According to PET-MAD-S 1.6+D3(BJ) (machine-learned potential), CdZnS$_2$ (space group P$\bar{4}$m2) has a ΔE$_f$ of -0.94 eV atom⁻¹.
At the DFT-PBE level, Nb$_4$BPO$_2$ (space group P$\bar{3}$m1) shows a ΔE$_f$ of -1.07 eV atom⁻¹.